bcc In, relaxed from bcc by PET-MAD-S 1.6 (machine-learned potential) → C11 28.28 GPa, C12 37.74 GPa, C44 3.83 GPa
Pb3SiO (Pm-3m, #221) by SevenNet-l3i5 (machine-learned potential) → C11 97.12 GPa, C12 33.33 GPa, C44 -1.48 GPa
Cs2FBr (Fm-3m, #225) by GGA-PBEsol (remark: doubtful: the cell is unstable against strain in DFT) → C11 38.51 GPa, C12 8.98 GPa, C44 -8.10 GPa
Ag2HgBi (F-43m, #216) by PET-MAD-S 1.6 (machine-learned potential) → C11 55.77 GPa, C12 72.35 GPa, C44 -7.46 GPa